DFT results

With r2SCAN meta-GGA, we obtain for Np2Rh3Pt3 (Pmmm) a volume of 17.0 Å³ per atom.
With HSE06 hybrid DFT, we obtain for Li6CaCl8 (Fm-3m) a calculated least direct gap of 7.39 eV and a calculated band gap with spin-orbit coupling of 7.35 eV.
Calculations on GaMg$_{12}$Pd$_{6}$ (R$\bar{3}$) with r2SCAN meta-GGA yield a states at the Fermi level of 0.38 per eV per atom.
Calculations on Ta3NbCo2 (Fmm2) with r2SCAN meta-GGA yield an elastic constant (C11) of 387 GPa, an elastic constant (C12) of 140 GPa, an elastic constant (C13) of 157 GPa, an elastic constant (C22) of 324 GPa, an elastic constant (C23) of 225 GPa and an elastic constant (C33) of 316 GPa.